Calculated properties

According to DFT-r2SCAN, LiYMo2O8 in P-1 has a vibrational frequency with the highest IR intensity of 671 cm^-1, an integrated IR intensity (strongest peak) of 1583 km/mol, a total intensity of the IR-active modes of 9279 km/mol and a highest polar LO phonon frequency of 991 cm^-1.